Simulation summary

[DFT-r2SCAN] (0 1 1)-oriented monoclinic Ca1 La1 Li1 O6 W1 surface (P2₁, #4): surface energy = 0.83 J/m²
[DFT-r2SCAN] (1 1 0)-oriented orthorhombic Mg4 Mo6 O15 surface (Fmm2, #42) (remark: may be polar): surface energy = 1.51 J/m²
[DFT-r2SCAN] HfZr2TiSi6Se2 (Amm2), (001) surface: surface energy = 0.14 J/m²
[DFT-r2SCAN] (1 5 0)-oriented orthorhombic Au2 Ba2 Ir1 surface (Cmcm, #63): surface energy = 0.55 J/m²
[DFT-r2SCAN] Ti2Cu2GeSi (P4/nmm), (110) surface: surface energy = 1.74 J/m²
[DFT-r2SCAN] (1 0 1̄)-oriented triclinic B1 Ge6 In8 O28 P1 surface (P1, #1): surface energy = 1.15 J/m²
[r2SCAN+rVV10] (0 1 0)-oriented orthorhombic Si₅C₅H₂ surface (Cmc2₁, #36): surface energy = 0.17 J/m²
[r2SCAN+rVV10] (022̄1)-oriented rhombohedral Ge2 O12 S1 Se3 surface (R3̄, #148): surface energy = 0.89 J/m²